At the r2SCAN on HSE06 geometries level, a pair made of a carbon-on-silicon antisite and a nitrogen-for-carbon substitution in zinc blende silicon carbide (3C polytype, charge 0, spin 1/2, about C3v symmetry, nucleus: C with 4 Si at 1.88 to 1.89 Å, 4.39 Å from the atom with the most spin, mean of 3 alike) (remark: in a test radical the isotropic part was over 25% off the all-electron value) shows an isotropic ¹³C hyperfine coupling constant of 27.0 MHz and a dipolar ¹³C hyperfine coupling constant T (A∥ = a$_{iso}$ + 2T) of 0.87 MHz.
At the DFT-HSE06 level, a pair made of substitutional boron and substitutional magnesium in diamond (carbon) (charge +1, spin 1, about C3v symmetry, nucleus: C with 4 C at 1.53 to 1.54 Å, 2.35 Å from the atom with the most spin, mean of 6 alike) shows an isotropic ¹³C hyperfine coupling constant of 11.5 MHz, a dipolar ¹³C hyperfine coupling constant T (A∥ = a$_{iso}$ + 2T) of 2.53 MHz, a N↑ − N↓ in the atom's Voronoi cell of 0.036 electrons, a N$_{s}$↑ − N$_{s}$↓ in the atom's PAW sphere of 0.004 electrons and a p-orbital spin population in the atom's PAW sphere of 0.024 electrons.